Pb₂CdSeTe₂ in P3m1 by PBEsol (remark: without LO-TO splitting) → highest zone-center phonon frequency 132 cm-1
HgZn₂S₂Se in P3m1 by PBEsol (remark: without LO-TO splitting) → highest zone-center phonon frequency 323 cm-1
Co6Ni3Cu in Amm2 by EAM (force field) (remark: without LO-TO splitting) → highest zone-center phonon frequency 313 cm-1
CsBiSTe in R3m by PBEsol (remark: without LO-TO splitting) → highest zone-center phonon frequency 203 cm-1
TiPtPdAu in I-4m2 by EAM (force field) (remark: without LO-TO splitting) → highest zone-center phonon frequency 233 cm-1
Ti7Sn4 in R-3m by PET-OMAD-S (machine-learned potential) (remark: without LO-TO splitting) → highest zone-center phonon frequency 273 cm-1
Hg3S2Se in Cc by Stillinger-Weber (force field) (remark: without LO-TO splitting) → highest zone-center phonon frequency 344 cm-1
In₂Ga₂N₃As in Cm by PET-OMat-S (machine-learned potential) (remark: without LO-TO splitting) → highest zone-center phonon frequency 521 cm-1
HfTiNbN₃ in P3m1 by MACE-MPA-0 (machine-learned potential) (remark: without LO-TO splitting) → highest zone-center phonon frequency 527 cm-1
La₂Ni₃Ge in P-6m2 by PET-OMat-S (machine-learned potential) (remark: without LO-TO splitting) → highest zone-center phonon frequency 241 cm-1
Ti₄NiZn in P4/mmm by PET-OMat-S (machine-learned potential) (remark: without LO-TO splitting) → highest zone-center phonon frequency 280 cm-1
Sc₂PBi in P6₃/mmc by PET-OMat-S (machine-learned potential) (remark: without LO-TO splitting) → highest zone-center phonon frequency 321 cm-1
MnPd₂Ga in I4/mmm by MACE-MPA-0 (machine-learned potential) (remark: without LO-TO splitting) → highest zone-center phonon frequency 207 cm-1
ScSeS in P-1 by SevenNet-0 (machine-learned potential) (remark: without LO-TO splitting) → highest zone-center phonon frequency 247 cm-1
Rh2NiGa3 in P4/mmm by PBEsol (remark: without LO-TO splitting) → highest zone-center phonon frequency 237 cm-1
HfSn₂GeO₈ in Immm by PBEsol (remark: without LO-TO splitting) → highest zone-center phonon frequency 804 cm-1
Sc₆Ru₅Ge in Immm by PBEsol (remark: without LO-TO splitting) → highest zone-center phonon frequency 306 cm-1
Ag₂Cu₃Al₂ in C2/m by MACE-MPA-0 (machine-learned potential) (remark: without LO-TO splitting) → highest zone-center phonon frequency 258 cm-1
Ta₃W₄Mo in P4/mmm by PBEsol (remark: without LO-TO splitting) → highest zone-center phonon frequency 256 cm-1
Pt₈Te in I4/mmm by PBEsol (remark: without LO-TO splitting) → highest zone-center phonon frequency 160 cm-1
ZrTi₄ in I4/m by EAM (force field) (remark: without LO-TO splitting) → highest zone-center phonon frequency 248 cm-1
ScAu₅ in P-62m by PBEsol (remark: without LO-TO splitting) → highest zone-center phonon frequency 206 cm-1
Sn5Ge3O8 in Pmm2 by rev-vdW-DF2 (remark: without LO-TO splitting) → highest zone-center phonon frequency 532 cm-1
Co₆Cu in C2/m by MEAM (force field) (remark: without LO-TO splitting) → highest zone-center phonon frequency 278 cm-1